formula; system; method; result
first transition state of Ge-Si bond breaking in the wet etching of SiGe by aqueous OH⁻ (cluster model Ge(SiH3)(OH)2-SiH3); "6 further explicit waters, etchant at 1 mol/L, associative path; at this point: Ge-O forms and 2 H transfers"; B3LYP-D4/C-PCM; "d(Ge–Si) for the bond to the leaving group 2.391 Å; modulus of the imaginary frequency ω_i 800 cm^-1; Ge-O distance (forming bond) 2.779 Å; entering group–reaction centre–leaving group angle 74 °"
second transition state in the aqueous oxidation of the Ge-Si bond of Ge(OH)3-SiH3 (a cluster model of SiGe) by H2O2 with F⁻; "3 further explicit waters, etchant at 1 mol/L, its parts already together, multistep oxidation; at this point: Ge-Si breaks"; B3LYP-D4/C-PCM; "d(Ge–Si) for the bond to the leaving group 2.553 Å; modulus of the imaginary frequency ω_i 214 cm^-1"
first transition state in the aqueous oxidation of the Ge-Si bond of GeH(SiH3)(OH)-SiH3 (a cluster model of SiGe) by H2O2 with NH3; "3 further explicit waters, etchant at 1 mol/L, its parts already together, multistep oxidation; at this point: Si-O forms and H transfer"; B3LYP-D4/C-PCM; "d(Ge–Si) for the bond to the leaving group 2.394 Å; modulus of the imaginary frequency ω_i 192 cm^-1"
first reaction intermediate as aqueous H2O2 oxidizes the Ge-Si bond of Ge(SiH3)(OH)2-SiH3 (a SiGe cluster model); "no further explicit waters, etchant at 1 mol/L, multistep oxidation; at this point: adduct"; B3LYP-D4/C-PCM; d(Ge–Si) for the bond to the leaving group 2.400 Å